With DD-PBE0 on HSE06 geometries, we obtain for a vanadium dopant on a Zr site in monoclinic zirconia (charge -1, spin 1, about C1 symmetry, nucleus: O with 2 Zr at 2.03 to 2.11 Å and 1 V at 2.05 Å, 2.05 Å from the atom with the most spin) a ¹⁷O A$_{iso}$ of 3.49 MHz, an anisotropic ¹⁷O hyperfine coupling constant b (A∥ = a + 2b) of 1.30 MHz, a ¹⁷O quadrupole coupling constant of -1.96 MHz and a ∫(ρ↑ − ρ↓) dV over the atom's Voronoi cell of 0.025 electrons. Calculations on a N dopant on an O site complexed with a F dopant on an O site in corundum (alumina) (charge +1, spin 1/2, about C1 symmetry, nucleus: O with 4 Al at 1.87 to 1.97 Å, 2.65 Å from the atom with the most spin) with DD-PBE0 on HSE06 geometries yield a ¹⁷O A$_{iso}$ of -5.22 MHz, an anisotropic ¹⁷O hyperfine coupling constant b (A∥ = a + 2b) of -3.41 MHz, a ¹⁷O quadrupole coupling constant of 2.51 MHz and a ∫(ρ↑ − ρ↓) dV over the atom's Voronoi cell of 0.017 electrons. With r2SCAN on HSE06 geometries, we obtain for Cu in an interstitial position complexed with an Y dopant on a Hf site in baddeleyite-type hafnium oxide (charge -1, spin 1/2, about C1 symmetry, nucleus: O with 4 Hf at 2.10 to 2.32 Å and 1 Cu at 2.19 Å, 2.19 Å from the atom with the most spin) (remark: this charge is never the stable one; in a test radical the isotropic part was over 25% off the all-electron value) a ¹⁷O A$_{iso}$ of -59.3 MHz and an anisotropic ¹⁷O hyperfine coupling constant b (A∥ = a + 2b) of -10.7 MHz. With DFT-HSE06, we obtain for F on O's site next to N on O's site in HfZrO4 [Pc] (polar orthorhombic phase, Hf and Zr in alternate (001) planes, charge +1, spin 1/2, on the O site with 1 Hf and 2 Zr at a mean 2.11 Å and the O site with 2 Hf and 1 Zr at a mean 2.11 Å, about C1 symmetry, nucleus: O with 2 Hf at 2.14 to 2.23 Å and 2 Zr at 2.14 to 2.26 Å, 2.79 Å from the atom with the most spin) (remark: this charge is never the stable one) a ¹⁷O A$_{iso}$ of -10.7 MHz, an anisotropic ¹⁷O hyperfine coupling constant b (A∥ = a + 2b) of -4.18 MHz, a ¹⁷O quadrupole coupling constant of -1.56 MHz, a η$_{EFG}$ of 0.30, a ∫(ρ↑ − ρ↓) dV over the atom's Voronoi cell of 0.025 electrons and a PAW-sphere s spin population of the atom of 0.001 electrons.